At the DFT (r2SCAN) level, C4H10NO5Re (Pca21) (at 2 GPa) (remark: doubtful) shows a reciprocal of the direction-averaged inverse hole effective mass of 5.460 m_e.

According to GW (G0W0@HSE06), In5AlGa2PAs7 (Pm) (-4.5% biaxial strain in the (100) plane, other dimensions held) has a calculated direct gap Eg,dir of 1.212 eV.